Calculated properties

compound, symmetry, theory, remark, result
ScAlO3, R3c, DFT (LDA), -, hole mass (harmonic mean over directions) 1.075 m_e
ScCu2AlO4, C2/m, DFT-PBEsol, doubtful, hole mass (harmonic mean over directions) 5.645 m_e
CsKGe2I6, R3m, WC, -, hole mass (harmonic mean over directions) 0.098 m_e
MgScIn5HfO12, C2, DFT-PBE, doubtful, hole mass (harmonic mean over directions) 4.308 m_e
Cu2InAlO4, C2/m, DFT-PBE, doubtful, hole mass (harmonic mean over directions) 3.056 m_e
HfMoFe2Sb2, R3m, RPBE+U, doubtful, hole mass (harmonic mean over directions) 1.642 m_e
SrCaScVO6, I-4, DFT-PBE, doubtful, hole mass (harmonic mean over directions) 1.596 m_e
CsGeI3, R3m, rSCAN, -, hole mass (harmonic mean over directions) 0.173 m_e
BaCaRe2H18, P-3m1, DFT-PBE, -, hole mass (harmonic mean over directions) 0.681 m_e; shear modulus (Hill average) 7.98 GPa; Young's modulus (Hill average) 22.26 GPa; highest zone-centre vibration of the computed cell 2082 cm⁻¹
PtS2, P-3m1, rev-vdW-DF2, -, hole mass (harmonic mean over directions) 0.758 m_e
Al3GaTe2Se2, P3m1, PBE+D3(BJ), -, hole mass (harmonic mean over directions) 0.307 m_e; shear modulus (Hill average) 17.36 GPa; Young's modulus (Hill average) 43.29 GPa; highest zone-centre vibration of the computed cell 440.8 cm⁻¹; energy of mixing from Ga2TeSe and Al2TeSe in the P-6m2 structure -15.66 meV/atom
BaSrZrTiO6, F-43m, PBEsol+U, doubtful, hole mass (harmonic mean over directions) 1.189 m_e